{"formula": "CuPt₅Mg₂", "sg": "I4/mmm, tetragonal", "xc": "r2SCAN meta-GGA", "σ_abs/V for a small spherical nanoparticle in water at λ = 400–700 nm [μm²/μm³]": 16, "σ_abs/V for a small spherical nanoparticle in water at λ = 700–1350 nm [μm²/μm³]": 4.8}
{"formula": "MnLaSi", "sg": "P4/nmm, tetragonal", "xc": "r2SCAN meta-GGA", "σ_abs/V for a small spherical nanoparticle in water at λ = 400–700 nm [μm²/μm³]": 15, "σ_abs/V for a small spherical nanoparticle in water at λ = 700–1350 nm [μm²/μm³]": 5.2}
{"formula": "Sc10Ge6C", "sg": "P-31m", "xc": "r2SCAN meta-GGA", "σ_abs/V for a small spherical nanoparticle in water at λ = 400–700 nm [μm²/μm³]": 14, "σ_abs/V for a small spherical nanoparticle in water at λ = 700–1350 nm [μm²/μm³]": 5.1}
{"formula": "PdPt3Sb2", "sg": "C2/m", "xc": "r2SCAN meta-GGA", "σ_abs/V for a small spherical nanoparticle in water at λ = 400–700 nm [μm²/μm³]": 16, "σ_abs/V for a small spherical nanoparticle in water at λ = 700–1350 nm [μm²/μm³]": 4.4}
{"formula": "AgAu3Zn5", "sg": "P63/mcm", "xc": "r2SCAN meta-GGA", "σ_abs/V for a small spherical nanoparticle in water at λ = 400–700 nm [μm²/μm³]": 11, "σ_abs/V for a small spherical nanoparticle in water at λ = 700–1350 nm [μm²/μm³]": 2.0}
{"formula": "Ga₃Zn₂Ag₃", "sg": "P1̄, triclinic", "xc": "r2SCAN meta-GGA", "σ_abs/V for a small spherical nanoparticle in water at λ = 400–700 nm [μm²/μm³]": 11, "σ_abs/V for a small spherical nanoparticle in water at λ = 700–1350 nm [μm²/μm³]": 2.5}
{"formula": "Al₂LaCaSi₂", "sg": "P3̄m1, trigonal", "xc": "r2SCAN meta-GGA", "σ_abs/V for a small spherical nanoparticle in water at λ = 400–700 nm [μm²/μm³]": 14, "σ_abs/V for a small spherical nanoparticle in water at λ = 700–1350 nm [μm²/μm³]": 7.5}
{"formula": "GaMg₂LaGe", "sg": "I4mm, tetragonal", "xc": "r2SCAN meta-GGA", "σ_abs/V for a small spherical nanoparticle in water at λ = 400–700 nm [μm²/μm³]": 15, "σ_abs/V for a small spherical nanoparticle in water at λ = 700–1350 nm [μm²/μm³]": 6.6}
{"formula": "Y2Ni2Al", "sg": "C2/c", "xc": "r2SCAN meta-GGA", "σ_abs/V for a small spherical nanoparticle in water at λ = 400–700 nm [μm²/μm³]": 19, "σ_abs/V for a small spherical nanoparticle in water at λ = 700–1350 nm [μm²/μm³]": 5.0}
{"formula": "BiAg₂SbTe₄", "sg": "I4̄m2, tetragonal", "xc": "r2SCAN+rVV10", "σ_abs/V for a small spherical nanoparticle in water at λ = 400–700 nm [μm²/μm³]": 12, "σ_abs/V for a small spherical nanoparticle in water at λ = 700–1350 nm [μm²/μm³]": 2.7}
{"formula": "Sn₃AlPt₁₂", "sg": "P4/mmm, tetragonal", "xc": "r2SCAN meta-GGA", "σ_abs/V for a small spherical nanoparticle in water at λ = 400–700 nm [μm²/μm³]": 9.7, "σ_abs/V for a small spherical nanoparticle in water at λ = 700–1350 nm [μm²/μm³]": 2.1}
{"formula": "Sr2Zn4SnGe3", "sg": "P-4m2", "xc": "r2SCAN meta-GGA", "σ_abs/V for a small spherical nanoparticle in water at λ = 400–700 nm [μm²/μm³]": 10, "σ_abs/V for a small spherical nanoparticle in water at λ = 700–1350 nm [μm²/μm³]": 6.8}
{"formula": "BiIn₈", "sg": "I4/mmm, tetragonal", "xc": "r2SCAN meta-GGA", "σ_abs/V for a small spherical nanoparticle in water at λ = 400–700 nm [μm²/μm³]": 5.6, "σ_abs/V for a small spherical nanoparticle in water at λ = 700–1350 nm [μm²/μm³]": 1.5}
{"formula": "AlRh₅Ti₂", "sg": "Pbam, orthorhombic", "xc": "r2SCAN meta-GGA", "σ_abs/V for a small spherical nanoparticle in water at λ = 400–700 nm [μm²/μm³]": 6.7, "σ_abs/V for a small spherical nanoparticle in water at λ = 700–1350 nm [μm²/μm³]": 3.4}
{"formula": "AgAu6Ge", "sg": "P4/mmm", "xc": "r2SCAN meta-GGA", "σ_abs/V for a small spherical nanoparticle in water at λ = 400–700 nm [μm²/μm³]": 20, "σ_abs/V for a small spherical nanoparticle in water at λ = 700–1350 nm [μm²/μm³]": 3.2}
{"formula": "Sn₄Cu₃MgBa₂", "sg": "P4̄m2, tetragonal", "xc": "r2SCAN meta-GGA", "σ_abs/V for a small spherical nanoparticle in water at λ = 400–700 nm [μm²/μm³]": 19, "σ_abs/V for a small spherical nanoparticle in water at λ = 700–1350 nm [μm²/μm³]": 8.9}
{"formula": "Sn₃Ir₄MgCa₂", "sg": "P4̄m2, tetragonal", "xc": "r2SCAN meta-GGA", "σ_abs/V for a small spherical nanoparticle in water at λ = 400–700 nm [μm²/μm³]": 20, "σ_abs/V for a small spherical nanoparticle in water at λ = 700–1350 nm [μm²/μm³]": 5.3}
{"formula": "AlPbTeO₆", "sg": "P3̄1c, trigonal", "xc": "r2SCAN meta-GGA", "σ_abs/V for a small spherical nanoparticle in water at λ = 400–700 nm [μm²/μm³]": 11, "σ_abs/V for a small spherical nanoparticle in water at λ = 700–1350 nm [μm²/μm³]": 10}
{"formula": "BaAl4", "sg": "I4/mmm", "xc": "r2SCAN meta-GGA", "σ_abs/V for a small spherical nanoparticle in water at λ = 400–700 nm [μm²/μm³]": 9.9, "σ_abs/V for a small spherical nanoparticle in water at λ = 700–1350 nm [μm²/μm³]": 4.5}
{"formula": "InPt₆Ta", "sg": "P4/mmm, tetragonal", "xc": "r2SCAN meta-GGA", "σ_abs/V for a small spherical nanoparticle in water at λ = 400–700 nm [μm²/μm³]": 7.9, "σ_abs/V for a small spherical nanoparticle in water at λ = 700–1350 nm [μm²/μm³]": 2.2}
{"formula": "Y4AgIn3", "sg": "P4/mmm", "xc": "r2SCAN meta-GGA", "σ_abs/V for a small spherical nanoparticle in water at λ = 400–700 nm [μm²/μm³]": 17, "σ_abs/V for a small spherical nanoparticle in water at λ = 700–1350 nm [μm²/μm³]": 4.7}
{"formula": "Pt₃RhMo", "sg": "Cm, monoclinic", "xc": "r2SCAN meta-GGA", "σ_abs/V for a small spherical nanoparticle in water at λ = 400–700 nm [μm²/μm³]": 7.0, "σ_abs/V for a small spherical nanoparticle in water at λ = 700–1350 nm [μm²/μm³]": 2.4}
{"formula": "Pt₂IrLi", "sg": "Cmmm, orthorhombic", "xc": "r2SCAN meta-GGA", "σ_abs/V for a small spherical nanoparticle in water at λ = 400–700 nm [μm²/μm³]": 13, "σ_abs/V for a small spherical nanoparticle in water at λ = 700–1350 nm [μm²/μm³]": 2.2}
{"formula": "Sn₄Ba₅", "sg": "C2/m, monoclinic", "xc": "r2SCAN meta-GGA", "σ_abs/V for a small spherical nanoparticle in water at λ = 400–700 nm [μm²/μm³]": 16, "σ_abs/V for a small spherical nanoparticle in water at λ = 700–1350 nm [μm²/μm³]": 4.0}
{"formula": "AlAu₆Ba₂Ge", "sg": "Immm, orthorhombic", "xc": "r2SCAN meta-GGA", "σ_abs/V for a small spherical nanoparticle in water at λ = 400–700 nm [μm²/μm³]": 25, "σ_abs/V for a small spherical nanoparticle in water at λ = 700–1350 nm [μm²/μm³]": 7.8}
{"formula": "Mo₃BaSe₃", "sg": "P6₃/m, hexagonal", "xc": "r2SCAN meta-GGA", "σ_abs/V for a small spherical nanoparticle in water at λ = 400–700 nm [μm²/μm³]": 5.9, "σ_abs/V for a small spherical nanoparticle in water at λ = 700–1350 nm [μm²/μm³]": 4.7}
{"formula": "WCo7", "sg": "Fm-3m", "xc": "r2SCAN meta-GGA", "σ_abs/V for a small spherical nanoparticle in water at λ = 400–700 nm [μm²/μm³]": 8.8, "σ_abs/V for a small spherical nanoparticle in water at λ = 700–1350 nm [μm²/μm³]": 2.6}
{"formula": "InPdNiHf", "sg": "F4̄3m, cubic", "xc": "r2SCAN meta-GGA", "σ_abs/V for a small spherical nanoparticle in water at λ = 400–700 nm [μm²/μm³]": 18, "σ_abs/V for a small spherical nanoparticle in water at λ = 700–1350 nm [μm²/μm³]": 7.4}
{"formula": "ZnTa₄GeC₂", "sg": "P6̄m2, hexagonal", "xc": "r2SCAN meta-GGA", "σ_abs/V for a small spherical nanoparticle in water at λ = 400–700 nm [μm²/μm³]": 14, "σ_abs/V for a small spherical nanoparticle in water at λ = 700–1350 nm [μm²/μm³]": 4.7}
{"formula": "RuNiP", "sg": "F4̄3m, cubic", "xc": "r2SCAN meta-GGA", "σ_abs/V for a small spherical nanoparticle in water at λ = 400–700 nm [μm²/μm³]": 20, "σ_abs/V for a small spherical nanoparticle in water at λ = 700–1350 nm [μm²/μm³]": 4.9}
{"formula": "wurtzite mercury telluride", "xc": "r2SCAN+rVV10", "σ_abs/V for a small spherical nanoparticle in water at λ = 400–700 nm [μm²/μm³]": 8.3, "σ_abs/V for a small spherical nanoparticle in water at λ = 700–1350 nm [μm²/μm³]": 2.2}
{"formula": "Bi₂SnSr", "sg": "P4/mmm, tetragonal", "xc": "r2SCAN+rVV10", "σ_abs/V for a small spherical nanoparticle in water at λ = 400–700 nm [μm²/μm³]": 16, "σ_abs/V for a small spherical nanoparticle in water at λ = 700–1350 nm [μm²/μm³]": 2.4}